First-principles data

| Formula | Symmetry | System | Theory | Remark | Result |
|---|---|---|---|---|---|
| Ba2Te2SeS3 | Fmm2 | - | PET-OMAD-S (machine-learned potential) | doubtful: the cell and its end members may not have kept one structure | excess enthalpy over a mechanical mixture of P4mm BaTeSe2 and P4mm BaTeS2 5.824 meV per atom |
| AgYSeS | P3m1, No. 156 | - | DFT-PBEsol | - | lowest q = 0 optical phonon frequency ν_opt (minus sign if imaginary) 15.57 1/cm; mean electronic dielectric constant ε∞ 8.100; directionally averaged long-wavelength refractive index 2.846; double refraction (ne − no) -0.052 |
| BeCdGe2Bi4 | I-4, No. 82 | - | DFT-PBEsol | - | ΔHf 0.25 eV per atom |
| Au4YMg | F-43m, No. 216 | - | DFT-HSE06 | - | V/N 20.1 Å³ per atom |
| Ga4Al4TeSe7 | P3m1 | +2% uniaxial strain along [11-20] | r2SCAN+D3(BJ)-ATM | - | strain energy per atom 2.743 meV per atom; uniaxial normal stress (compression negative) 1.692 GPa |
| SnLa4Ge3 | Cm, No. 8 | -3% biaxial strain in the (010) plane, other dimensions held | DFT-PBEsol | - | lowest q = 0 optical phonon frequency ν_opt (minus sign if imaginary) 64.73 1/cm |
| rocksalt NbC | Fm-3m, No. 225 | +2% biaxial strain in the (110) plane, other dimensions held | DFT-r2SCAN | - | mean nearest-neighbour (NN) spacing 2.263 Å; d_min(C–first shell) 2.263 Å; d_max from C to its first coordination shell 2.286 Å |
| BeCdSSe | Pmn21, No. 31 | +2.4% biaxial strain in the (001) plane, other dimensions held | TASK | - | theoretical bandgap 3.33 eV |